Calculated properties

ωB97M-V/SMD//B3LYP-D4 predicts that hydrolysis of the Si–N bond in the silicon nitride cluster model Si(NH2)2F-N(SiH3)2 by water in aqueous solution (associative pathway in pure water, 3 extra explicit H2O) (remark: this method missed its lab check) has a Gibbs energy of the reactant complex relative to the separated reactants (25 °C) of 21.4 kJ/mol, a Gibbs energy of the first intermediate relative to the separated reactants (adduct, 25 °C) of 45.8 kJ/mol, a Gibbs energy of the second transition state relative to the separated reactants (3 H transfers, 25 °C) of 67.0 kJ/mol, a Gibbs energy of the second intermediate relative to the separated reactants (adduct, 25 °C) of -12.3 kJ/mol, a Gibbs energy of the third transition state relative to the separated reactants (H transfer, 25 °C) of 29.0 kJ/mol and a Gibbs energy of the third intermediate relative to the separated reactants (adduct, 25 °C) of 26.1 kJ/mol.